silicon ditelluride (SiTe$_{2}$) in I$\bar{4}$2d, #122, +1.6% uniaxial strain along [001], other dimensions held | DFT-r2SCAN | nearest-neighbor distance averaged over all atoms 2.532 Å | smallest first-neighbour distance of silicon 2.532 Å | longest Si bond length in the first coordination shell 2.532 Å
MgCdTeS in Pm, #6, +5.4% shear strain between [001] and [010] | DFT-HSE06 | nearest-neighbor distance averaged over all atoms 2.572 Å | smallest first-neighbour distance of sulfur 2.458 Å | longest S bond length in the first coordination shell 2.696 Å